Simulation summary

Formula & Symmetry & System & Method & Result & measured \\
\hline
YGaN2 & P-4m2 & - & DFT (PBEsol) & n∞ (orientational average) 2.682 & - \\
Al3PAs2 & I-4m2 & - & DFT (PBEsol) & n∞ (orientational average) 3.025 & - \\
YInN2 & P-4m2 & - & DFT (PBEsol) & n∞ (orientational average) 2.696 & - \\
half-Heusler TiCoSb & - & +1.2% (001) biaxial strain & DFT (PBEsol) & n∞ (orientational average) 4.485 & - \\
BeZnS2 & P-4m2 & - & DFT (PBEsol) & n∞ (orientational average) 2.395; birefringence n∥ − n⊥ relative to the optic axis 0.024 & - \\
MgCdBeS3 & P3m1 & - & DFT (PBEsol) & n∞ (orientational average) 2.276; birefringence n∥ − n⊥ relative to the optic axis 0.013 & - \\
TiSiO4 & I-4m2 & - & DFT (PBEsol) & n∞ (orientational average) 2.241; birefringence n∥ − n⊥ relative to the optic axis 0.067 & - \\
Al4P3As & P-4m2 & - & DFT (PBEsol) & n∞ (orientational average) 2.935 & - \\
MgZn3Se4 & I-42m & - & DFT (PBEsol) & n∞ (orientational average) 2.568 & - \\
BGaAl2N4 & I-4 & - & DFT (PBEsol) & n∞ (orientational average) 2.264; birefringence n∥ − n⊥ relative to the optic axis 0.015 & - \\
B1 SrS & - & +1.5% (111) biaxial strain & DFT (PBEsol) & n∞ (orientational average) 2.194; birefringence n∥ − n⊥ relative to the optic axis -0.010 & unstrained SrS (B1, Fm-3m): refractive index 2.107 (at 589 nm) \\
half-Heusler HfPtGe & F-43m & - & DFT (PBEsol) & n∞ (orientational average) 4.105; birefringence n∥ − n⊥ relative to the optic axis 0.000 & - \\